First-principles data

At the HSE06 on r2SCAN geometries level, an In atom (bonded to 4 O at 2.03 to 2.20 Å) in amorphous mixed oxide of indium, gallium and zinc in the atomic proportions 2:1:3 (no defects, quench #2) (remark: such values missed their lab check, which had only other elements; a learned potential made the glass) shows a ¹¹⁵In NMR quadrupolar coupling parameter C_Q of 249 MHz.
According to HSE06 on r2SCAN geometries, an In atom (bonded to 5 O; 3.45 Å from the defect) at interstitial H (charge -1; as H on metal; nearest metals Ga at 1.6 Å, Zn at 3.1 Å, Zn at 3.2 Å, Ga at 3.2 Å and Zn at 3.3 Å) in amorphous InGaZnO4 of low density (5.24 g/cm³) (remark: such values missed their lab check, which had only other elements; a learned potential made the glass; usually not the lowest form at this charge) has a ¹¹⁵In NMR quadrupolar coupling parameter C_Q of 250 MHz.
At the r2SCAN meta-GGA level, an In atom (bonded to 5 O at 2.03 to 2.24 Å) in amorphous mixed oxide of indium, gallium and zinc in the atomic proportions 5:1:3 (no defects, quench #3) (remark: such values missed their lab check, which had only other elements; a learned potential made the glass) shows a ¹¹⁵In NMR quadrupolar coupling parameter C_Q of -159 MHz and an EFG asymmetry parameter η of 0.66.
According to r2SCAN with semicore states, an In atom (bonded to 6 O at 2.09 to 2.28 Å) in amorphous ternary oxide containing indium and gallium in a mole ratio of 1 to 1 (no defects, quench #4) (remark: such values missed their lab check, which had only other elements; a learned potential made the glass) has a ¹¹⁵In NMR quadrupolar coupling parameter C_Q of 249 MHz.
According to r2SCAN meta-GGA, an In atom (bonded to 6 O; 3.55 Å from the defect) at an O vacancy (charge 0; the missing O was bonded to 2 In and 2 Zn; nearest metals Zn at 1.8 Å, In at 1.9 Å, Zn at 2.2 Å, In at 2.5 Å and In at 2.9 Å) in amorphous In-Ga-Zn oxide (In:Ga:Zn = 2:1:2) (remark: such values missed their lab check, which had only other elements; a learned potential made the glass; it may ionize in a larger cell) has a ¹¹⁵In NMR quadrupolar coupling parameter C_Q of 139 MHz and an EFG asymmetry parameter η of 0.79.
At the r2SCAN with semicore states level, an In atom (bonded to 5 O at 2.03 to 2.39 Å) in amorphous mixed oxide of indium, gallium and zinc in the atomic proportions 2:1:1 (no defects, quench #6) (remark: such values missed their lab check, which had only other elements; a learned potential made the glass) shows a ¹¹⁵In NMR quadrupolar coupling parameter C_Q of 198 MHz.
According to r2SCAN meta-GGA, an In atom (bonded to 5 O at 2.05 to 2.24 Å) in amorphous In-Ga-Zn oxide (In:Ga:Zn = 4:2:3) (defect-free, quenched sample 3) (remark: such values missed their lab check, which had only other elements; a learned potential made the glass) has a ¹¹⁵In NMR quadrupolar coupling parameter C_Q of 232 MHz and an EFG asymmetry parameter η of 0.71.
According to r2SCAN meta-GGA, an In atom (bonded to 6 O; 3.83 Å from the defect) at an O vacancy holding one H (charge -1; as H on metal; the missing O was bonded to 4 In; nearest metals In at 1.9 Å, In at 2.0 Å, In at 2.3 Å, In at 2.3 Å and Ga at 3.5 Å) in amorphous mixed oxide of indium, gallium and zinc in the atomic proportions 3:1:2 (remark: such values missed their lab check, which had only other elements; a learned potential made the glass; metals trap two of the electrons, and in HSE06 such forms are almost never as stable as charge +1; the sign means little, as η is near 1) has a ¹¹⁵In NMR quadrupolar coupling parameter C_Q of 119 MHz and an EFG asymmetry parameter η of 0.94.
At the r2SCAN meta-GGA level, an In atom (bonded to 6 O at 2.11 to 2.49 Å) in amorphous mixed oxide of indium, gallium and zinc in the atomic proportions 4:1:1 (no defects, quench #2) (remark: such values missed their lab check, which had only other elements; a learned potential made the glass; the sign means little, as η is near 1) shows a ¹¹⁵In NMR quadrupolar coupling parameter C_Q of 157 MHz and an EFG asymmetry parameter η of 0.91.
According to LAK on r2SCAN geometries, an In atom (bonded to 6 O; 3.81 Å from the defect) at an O vacancy holding one H (charge -1; as H on metal; the missing O was bonded to 1 In and 3 Ga; nearest metals Ga at 1.8 Å, Ga at 2.2 Å, In at 2.2 Å, Ga at 2.4 Å and Ga at 3.0 Å) in amorphous In-Ga-Zn oxide (In:Ga:Zn = 1:3:2) (remark: such values missed their lab check, which had only other elements; a learned potential made the glass; metals trap two of the electrons, and in HSE06 such forms are almost never as stable as charge +1; includes a lasting rearrangement of the glass; the sign means little, as η is near 1) has a ¹¹⁵In NMR quadrupolar coupling parameter C_Q of -169 MHz.
According to HSE06 on r2SCAN geometries, an In atom (bonded to 6 O; to 5 O without the defect; 3.14 Å from the defect) at interstitial H (charge -1; as a hydroxyl; nearest metals In at 2.7 Å, In at 2.8 Å, In at 2.9 Å, In at 3.0 Å and In at 3.1 Å) in In2O3 (amorphous) (remark: such values missed their lab check, which had only other elements; a learned potential made the glass; it may ionize in a larger cell; metals trap two of the electrons, and in HSE06 such forms are almost never as stable as charge +1) has a ¹¹⁵In NMR quadrupolar coupling parameter C_Q of -219 MHz.
At the HSE06 on r2SCAN geometries level, an In atom (bonded to 6 O; 2.84 Å from the defect) at interstitial H (charge -1; as a hydroxyl; nearest metals Zn at 2.3 Å, Zn at 2.5 Å, In at 2.5 Å, In at 2.8 Å and Ga at 3.0 Å) in amorphous mixed oxide of indium, gallium and zinc in the atomic proportions 3:1:1 (remark: such values missed their lab check, which had only other elements; a learned potential made the glass; metals trap two of the electrons, and in HSE06 such forms are almost never as stable as charge +1; includes a lasting rearrangement of the glass) shows a ¹¹⁵In NMR quadrupolar coupling parameter C_Q of 134 MHz.
At the r2SCAN meta-GGA level, an In atom (bonded to 6 O; 2.74 Å from the defect) at interstitial H (charge -1; as a hydroxyl; nearest metals In at 2.6 Å, In at 2.7 Å, In at 2.9 Å, In at 2.9 Å and Ga at 3.2 Å) in amorphous In-Ga-Zn oxide (In:Ga:Zn = 3:2:1) (remark: such values missed their lab check, which had only other elements; a learned potential made the glass; it may ionize in a larger cell; metals trap two of the electrons, and in HSE06 such forms are almost never as stable as charge +1; the sign means little, as η is near 1) shows a ¹¹⁵In NMR quadrupolar coupling parameter C_Q of 82 MHz and an EFG asymmetry parameter η of 0.93.
According to r2SCAN meta-GGA, an In atom (bonded to 5 O; 3.65 Å from the defect) at interstitial H (charge +1; as a hydroxyl; nearest metals In at 2.6 Å, In at 2.6 Å, Ga at 2.7 Å, In at 3.1 Å and Zn at 3.2 Å) in amorphous mixed oxide of indium, gallium and zinc in the atomic proportions 10:1:1 (remark: such values missed their lab check, which had only other elements; a learned potential made the glass) has a ¹¹⁵In NMR quadrupolar coupling parameter C_Q of -130 MHz and an EFG asymmetry parameter η of 0.82.
According to r2SCAN meta-GGA, an In atom (bonded to 5 O; 3.99 Å from the defect) at an O vacancy holding one H (charge -1; as H on metal; the missing O was bonded to 3 In and 1 Zn; nearest metals Zn at 1.8 Å, In at 1.8 Å, In at 2.2 Å, Zn at 2.9 Å and In at 3.2 Å) in amorphous In-Zn oxide (In:Zn = 2:1) (remark: such values missed their lab check, which had only other elements; a learned potential made the glass; it may ionize in a larger cell; metals trap two of the electrons, and in HSE06 such forms are almost never as stable as charge +1) has a ¹¹⁵In NMR quadrupolar coupling parameter C_Q of -148 MHz and an EFG asymmetry parameter η of 0.16.
At the r2SCAN with semicore states level, an In atom (bonded to 5 O at 2.07 to 2.17 Å) in amorphous ternary oxide containing indium and zinc in a mole ratio of 1 to 3 (no defects, quench #2) (remark: such values missed their lab check, which had only other elements; a learned potential made the glass) shows a ¹¹⁵In NMR quadrupolar coupling parameter C_Q of -161 MHz.